First-principles data

When B2 BeCu ((111) surface orientation, [10$\bar{1}$] transport direction, no grain boundaries, purely diffuse surface scattering) is calculated with r2SCAN + a Boltzmann size-effect model (remark: not checked against measurements; its bulk resistivity comes from a calculation that missed its lab check), the ρ(295 K) of a square wire, w = h = 5 nm is 17.8 μΩ cm, the ρ(295 K) of a square wire, w = h = 10 nm is 10.7 μΩ cm and the ρ(295 K) of a square wire, w = h = 20 nm is 7.12 μΩ cm.

When tungsten aluminum boride MAB phase (monocrystalline with (010) top facet, current flow in the plane of that facet and normal to [001], zero surface specularity) is calculated with r2SCAN + a Boltzmann size-effect model (remark: not checked against measurements; its bulk resistivity comes from a calculation that missed its lab check), the ρ(295 K) of a square wire, w = h = 5 nm is 31.8 μΩ cm, the ρ(295 K) of a square wire, w = h = 10 nm is 21.9 μΩ cm and the ρ(295 K) of a square wire, w = h = 20 nm is 16.7 μΩ cm.

We ran r2SCAN + a Boltzmann size-effect model on Rh$_{2}$YSi$_{2}$ in I4/mmm (monocrystalline with (001) top facet, current flow in the plane of that facet and normal to [100], zero surface specularity) (remark: not checked against measurements; its bulk resistivity comes from a calculation that missed its lab check) and found that its ρ(295 K) of a square wire, w = h = 5 nm is 70.5 μΩ cm, its ρ(295 K) of a square wire, w = h = 10 nm is 48.4 μΩ cm and its ρ(295 K) of a square wire, w = h = 20 nm is 36.7 μΩ cm.

When LuGe2 in Cmcm ((111) top surface, current in that plane and perpendicular to [10-1], single crystal with fully diffuse surfaces) is calculated with r2SCAN + a Boltzmann size-effect model (remark: not checked against measurements; its bulk resistivity comes from a calculation that missed its lab check), the ρ(295 K) of a square wire, w = h = 5 nm is 98.2 μΩ cm, the ρ(295 K) of a square wire, w = h = 10 nm is 70.8 μΩ cm and the ρ(295 K) of a square wire, w = h = 20 nm is 57.4 μΩ cm.

We ran PBEsol + a Boltzmann size-effect model on Rh2P in Fm-3m (averaged over orientations, single crystal with fully diffuse surfaces) (remark: not checked against measurements; its bulk resistivity comes from a calculation that missed its lab check) and found that its ρ(295 K) of a square wire, w = h = 5 nm is 21.9 μΩ cm, its ρ(295 K) of a square wire, w = h = 10 nm is 12.9 μΩ cm, its ρ(295 K) of a square wire, w = h = 20 nm is 8.30 μΩ cm and its ρ(295 K) of a square wire, w = h = 50 nm is 5.49 μΩ cm.

When L12 Rh$_{3}$Ta ((001) surface orientation, [100] transport direction, no grain boundaries, purely diffuse surface scattering) is calculated with r2SCAN + a Boltzmann size-effect model (remark: not checked against measurements; its bulk resistivity comes from a calculation that missed its lab check), the ρ(295 K) of a square wire, w = h = 5 nm is 27.4 μΩ cm, the ρ(295 K) of a square wire, w = h = 10 nm is 17.9 μΩ cm and the ρ(295 K) of a square wire, w = h = 20 nm is 13.0 μΩ cm.

We ran r2SCAN + a Boltzmann size-effect model on Pd$_{2}$MgCa$_{2}$ in Immm ((100) surface orientation, [010] transport direction, no grain boundaries, purely diffuse surface scattering) (remark: not checked against measurements; its bulk resistivity comes from a calculation that missed its lab check) and found that its ρ(295 K) of a square wire, w = h = 5 nm is 27.9 μΩ cm, its ρ(295 K) of a square wire, w = h = 10 nm is 17.7 μΩ cm and its ρ(295 K) of a square wire, w = h = 20 nm is 12.4 μΩ cm.

When CaNi2P2 in I4/mmm ((101) top surface, current along [010], single crystal with fully diffuse surfaces) is calculated with r2SCAN + a Boltzmann size-effect model (remark: not checked against measurements; its bulk resistivity comes from a calculation that missed its lab check), the ρ(295 K) of a square wire, w = h = 5 nm is 48.9 μΩ cm, the ρ(295 K) of a square wire, w = h = 10 nm is 33.5 μΩ cm and the ρ(295 K) of a square wire, w = h = 20 nm is 25.6 μΩ cm.

When CsCl-type AgLi ((111) surface orientation, [10$\bar{1}$] transport direction, no grain boundaries, purely diffuse surface scattering) is calculated with r2SCAN + a Boltzmann size-effect model (remark: not checked against measurements; its bulk resistivity comes from a calculation that missed its lab check), the ρ(295 K) of a square wire, w = h = 5 nm is 31.2 μΩ cm, the ρ(295 K) of a square wire, w = h = 10 nm is 19.1 μΩ cm and the ρ(295 K) of a square wire, w = h = 20 nm is 13.1 μΩ cm.

We ran r2SCAN + a Boltzmann size-effect model on stage-1 LiC$_{6}$ ((11$\bar{2}$0) surface orientation, [0001] transport direction, no grain boundaries, purely diffuse surface scattering) (remark: not checked against measurements; its bulk resistivity comes from a calculation that missed its lab check) and found that its ρ(295 K) of a square wire, w = h = 5 nm is 138 μΩ cm, its ρ(295 K) of a square wire, w = h = 10 nm is 79.2 μΩ cm and its ρ(295 K) of a square wire, w = h = 20 nm is 48.2 μΩ cm.

When Li2IrIn in F-43m (averaged over orientations, single crystal with fully diffuse surfaces) is calculated with RPBE + a Boltzmann size-effect model (remark: not checked against measurements; its bulk resistivity comes from a calculation that missed its lab check), the ρ(295 K) of a square wire, w = h = 5 nm is 31.9 μΩ cm, the ρ(295 K) of a square wire, w = h = 10 nm is 20.2 μΩ cm, the ρ(295 K) of a square wire, w = h = 20 nm is 14.2 μΩ cm and the ρ(295 K) of a square wire, w = h = 50 nm is 10.7 μΩ cm.

We ran RPBE + a Boltzmann size-effect model on Cd3In in Pm-3m (averaged over orientations, single crystal with fully diffuse surfaces) (remark: not checked against measurements; its bulk resistivity comes from a calculation that missed its lab check; the lattice has imaginary phonons at 295 K in one or more functionals) and found that its ρ(295 K) of a square wire, w = h = 5 nm is 32.7 μΩ cm, its ρ(295 K) of a square wire, w = h = 10 nm is 23.1 μΩ cm, its ρ(295 K) of a square wire, w = h = 20 nm is 18.4 μΩ cm and its ρ(295 K) of a square wire, w = h = 50 nm is 15.8 μΩ cm.

We ran RPBE + a Boltzmann size-effect model on InCu$_{4}$Mg in F$\bar{4}$3m (orientation-averaged, single crystal, diffuse surface scattering (p = 0)) (remark: not checked against measurements; its bulk resistivity comes from a calculation that missed its lab check) and found that its ρ(295 K) of a square wire, w = h = 5 nm is 27.5 μΩ cm, its ρ(295 K) of a square wire, w = h = 10 nm is 18.6 μΩ cm, its ρ(295 K) of a square wire, w = h = 20 nm is 14.0 μΩ cm and its ρ(295 K) of a square wire, w = h = 50 nm is 11.4 μΩ cm.

We ran r2SCAN + a Boltzmann size-effect model on Ag$_{2}$CaGe$_{2}$ in I4/mmm (monocrystalline with (001) top facet, current flow in the plane of that facet and normal to [100], zero surface specularity) (remark: not checked against measurements; its bulk resistivity comes from a calculation that missed its lab check) and found that its ρ(295 K) of a square wire, w = h = 5 nm is 50.5 μΩ cm, its ρ(295 K) of a square wire, w = h = 10 nm is 31.9 μΩ cm and its ρ(295 K) of a square wire, w = h = 20 nm is 22.5 μΩ cm.

When Al6Re in Cmcm (averaged over orientations, single crystal with fully diffuse surfaces) is calculated with PBEsol + a Boltzmann size-effect model (remark: not checked against measurements; its bulk resistivity comes from a calculation that missed its lab check), the ρ(295 K) of a square wire, w = h = 5 nm is 124 μΩ cm, the ρ(295 K) of a square wire, w = h = 10 nm is 88.1 μΩ cm, the ρ(295 K) of a square wire, w = h = 20 nm is 70.0 μΩ cm and the ρ(295 K) of a square wire, w = h = 50 nm is 59.6 μΩ cm.

When L10 ZnPt ((111) surface orientation, [1$\bar{1}$0] transport direction, no grain boundaries, purely diffuse surface scattering) is calculated with r2SCAN + a Boltzmann size-effect model (remark: not checked against measurements; its bulk resistivity comes from a calculation that missed its lab check), the ρ(295 K) of a square wire, w = h = 5 nm is 30.9 μΩ cm, the ρ(295 K) of a square wire, w = h = 10 nm is 17.3 μΩ cm and the ρ(295 K) of a square wire, w = h = 20 nm is 10.4 μΩ cm.

When Cu$_{2}$LiGe in Fm$\bar{3}$m ((111) surface orientation, [10$\bar{1}$] transport direction, no grain boundaries, purely diffuse surface scattering) is calculated with r2SCAN + a Boltzmann size-effect model (remark: not checked against measurements; its bulk resistivity comes from a calculation that missed its lab check), the ρ(295 K) of a square wire, w = h = 5 nm is 26.6 μΩ cm, the ρ(295 K) of a square wire, w = h = 10 nm is 16.7 μΩ cm and the ρ(295 K) of a square wire, w = h = 20 nm is 11.7 μΩ cm.

We ran RPBE + a Boltzmann size-effect model on C15 YAl$_{2}$ (orientation-averaged, single crystal, diffuse surface scattering (p = 0)) (remark: not checked against measurements; its bulk resistivity comes from a calculation that missed its lab check) and found that its ρ(295 K) of a square wire, w = h = 5 nm is 67.9 μΩ cm, its ρ(295 K) of a square wire, w = h = 10 nm is 49.3 μΩ cm, its ρ(295 K) of a square wire, w = h = 20 nm is 40.0 μΩ cm and its ρ(295 K) of a square wire, w = h = 50 nm is 34.6 μΩ cm.

We ran RPBE + a Boltzmann size-effect model on Ir$_{3}$LuB$_{2}$ in P6/mmm (monocrystalline with (0001) top facet, current flow in the plane of that facet and normal to [11$\bar{2}$0], zero surface specularity) (remark: not checked against measurements; its bulk resistivity comes from a calculation that missed its lab check; the phonons aren't converged; the lattice has imaginary phonons at 295 K in one or more functionals) and found that its ρ(295 K) of a square wire, w = h = 5 nm is 171 μΩ cm, its ρ(295 K) of a square wire, w = h = 10 nm is 143 μΩ cm and its ρ(295 K) of a square wire, w = h = 20 nm is 129 μΩ cm.

We ran r2SCAN + a Boltzmann size-effect model on TiAl3-type Pd$_{3}$Ta ((101) surface orientation, [010] transport direction, no grain boundaries, purely diffuse surface scattering) (remark: not checked against measurements; its bulk resistivity comes from a calculation that missed its lab check) and found that its ρ(295 K) of a square wire, w = h = 5 nm is 28.0 μΩ cm, its ρ(295 K) of a square wire, w = h = 10 nm is 19.2 μΩ cm and its ρ(295 K) of a square wire, w = h = 20 nm is 14.2 μΩ cm.

When In$_{2}$RuLi in Fm$\bar{3}$m (monocrystalline with (001) top facet, current flow in the plane of that facet and normal to [110], zero surface specularity) is calculated with r2SCAN + a Boltzmann size-effect model (remark: not checked against measurements; its bulk resistivity comes from a calculation that missed its lab check), the ρ(295 K) of a square wire, w = h = 5 nm is 29.8 μΩ cm, the ρ(295 K) of a square wire, w = h = 10 nm is 20.5 μΩ cm and the ρ(295 K) of a square wire, w = h = 20 nm is 15.7 μΩ cm.

When Os$_{2}$Lu in P6$_{3}$/mmc ((10$\bar{1}$1) surface orientation, [$\bar{1}$2$\bar{1}$0] transport direction, no grain boundaries, purely diffuse surface scattering) is calculated with r2SCAN + a Boltzmann size-effect model (remark: not checked against measurements; its bulk resistivity comes from a calculation that missed its lab check; the mean free path is too short for Boltzmann transport to be reliable), the ρ(295 K) of a square wire, w = h = 5 nm is 147 μΩ cm, the ρ(295 K) of a square wire, w = h = 10 nm is 131 μΩ cm and the ρ(295 K) of a square wire, w = h = 20 nm is 124 μΩ cm.

We ran r2SCAN with spin–orbit coupling + a Boltzmann size-effect model on Au2InGa2 in P63/mmc (averaged over orientations, single crystal with fully diffuse surfaces) (remark: not checked against measurements; its bulk resistivity comes from a calculation that missed its lab check) and found that its ρ(295 K) of a square wire, w = h = 5 nm is 45.8 μΩ cm, its ρ(295 K) of a square wire, w = h = 10 nm is 30.3 μΩ cm, its ρ(295 K) of a square wire, w = h = 20 nm is 22.4 μΩ cm and its ρ(295 K) of a square wire, w = h = 50 nm is 17.8 μΩ cm.

We ran r2SCAN + a Boltzmann size-effect model on CrB-type zirconium monosilicide (monocrystalline with (011) top facet, current flow in the plane of that facet and normal to [100], zero surface specularity) (remark: not checked against measurements; its bulk resistivity comes from a calculation that missed its lab check) and found that its ρ(295 K) of a square wire, w = h = 5 nm is 55.9 μΩ cm, its ρ(295 K) of a square wire, w = h = 10 nm is 34.7 μΩ cm and its ρ(295 K) of a square wire, w = h = 20 nm is 23.9 μΩ cm.